We ran PET-OMat-S (machine-learned potential) on Mg₂NiPt₉ [P4/mmm, No. 123] and found that its K0 is 191 GPa.